DFT results

ZrGe2N4 (space group R3m) | r²SCAN (remark: doubtful: two programs disagree under PBEsol) | formation energy: -0.4 eV per atom
Ga5Al3N7Sb (space group P3m1) | mBEEF (remark: doubtful: it includes the strain energy of another functional's geometry) | formation energy: -0.7 eV per atom
EuMn2P2 (space group P-3m1) | HSE (remark: doubtful) | formation energy: -0.9 eV per atom
HfPdNiCu (space group Pmmm) | GGA-PBEsol | formation energy: -0.4 eV per atom
In4NSbPAs (space group Cm) | LDA | formation energy: -0.1 eV per atom
In2Al2PSb3 (space group P3m1) | rev-vdW-DF2 | formation energy: -0.1 eV per atom
Lu2Zn2Al4SiGe (space group Amm2) | HSE | formation energy: -0.3 eV per atom
TiVGe2Si2 (space group C2) | HSE | formation energy: -0.4 eV per atom